{"compound": "dimerized Si(100)-(2×1) with one terminal Si-F bond per dimer atom", "system": "etch step (*Si)SiF3 + HCl(g) → *SiH + SiClF3(g) (HCl breaking the last Si-Si back bond; once the site has reacted with 2 F2), 1.18 nm² cell", "method": "HSE06-D3(BJ)//r²SCAN+rVV10", "remark": "not checked against measurements; may include the relief of strain in an etched pit", "reaction energy (from the separated reactants to the separated products) [eV]": -0.93, "reaction energy (from the separated reactants to the adsorbed products, before desorption) [eV]": -1.34, "desorption energy of the gaseous product [eV]": 0.41}
{"compound": "F* on Ru(0001) with 1 ML H* in fcc hollows", "system": "coverage 0.99 per nm²", "method": "r²SCAN+rVV10", "remark": "at best metastable, as a reacted form is lower in r2SCAN+rVV10", "shortest bond from adsorbate F to surface Ru [Å]": 1.99}
{"compound": "amorphous InGaZnO₄ generated with a cooling rate of 270 K/ps", "system": "O atom (bonded to 2 In and 1 Ga; 3.80 Å from the defect) at an O vacancy (charge 0; the missing O was bonded to 1 In and 2 Ga; nearest metals Ga at 1.7 Å, In at 2.0 Å, Ga at 2.1 Å, Ga at 3.0 Å and Zn at 3.3 Å)", "method": "HSE06 on r²SCAN geometries", "remark": "such values missed their lab check; a learned potential made the glass", "quadrupole coupling C_Q of ¹⁷O [MHz]": 4.01}
{"compound": "β-Si₃N₄(0001), surface coverage 6.0 NH₂ nm⁻² and 6.0 NH nm⁻²", "system": "reaction N-SiH3* + NH3 + NH3 → N-SiH2(NH2)* + H2 + NH3 (co-reactant's ligand exchange; following N-H* + SiH3(NiPr2) → N-SiH3* + HNiPr2; the grafted Si is bonded to one NH of the surface), 1.50 nm² cell", "method": "r²SCAN+rVV10", "remark": "this method missed its lab check on barriers", "activation barrier (from the adsorbed state) [eV]": 1.07, "transition-state energy (relative to the separated reactants) [eV]": 0.36, "reverse barrier (from the adsorbed products) [eV]": 1.29}
{"compound": "OH-terminated α-cristobalite SiO₂(101) with 4.9 single Si-OH groups per nm²", "system": "band of the bend of OH bonded to Hf and Si (one mode per cell) at the reacting site after the step Hf-O-H* + HfCl4 → Hf-O-HfCl3* + HCl (earlier: HfCl4 binds at O-H and loses Cl as HCl, then H2O replaces the grafted group's Cl with OH, releasing HCl (three times)), 1.6 nm² cell", "method": "r²SCAN+rVV10", "remark": "such values missed their lab check in r2SCAN+rVV10; the product may have lower forms", "harmonic wavenumber [cm-1]": 1115, "harmonic wavenumber with D in place of H [cm-1]": 871}
{"compound": "bare Mo(110)", "system": "bis(ethylcyclopentadienyl)ruthenium adsorbed on a full inhibitor layer of ethanol (bound by EtOH → C2H5O* + ½ H2; 5.9 per nm²), less one molecule per cell,, 1.54 nm² cell", "method": "r²SCAN+rVV10", "remark": "not checked against measurements; the reference layer relaxed to a lower form", "molecular adsorption energy (negative if bound) [eV]": -0.73}
{"compound": "La₃PbC", "space_group": "Pm-3m", "system": "r2SCAN structure", "method": "DFT-PBEsol", "product ρλ of resistivity and mean free path (constant mean free path) [×10⁻¹⁶ Ω m²]": 25.7}
{"compound": "monoclinic HfO₂", "system": "boron in an interstitial position, net spin 1 μB at charge +2 and 0 μB at charge +1, in a metastable form at charge +2", "method": "DFT-r2SCAN", "remark": "one charge is never the lowest (negative U); the host also self-traps holes; such values missed their lab check", "emission width at 0 K (hole capture at charge +1) [eV]": 0.57}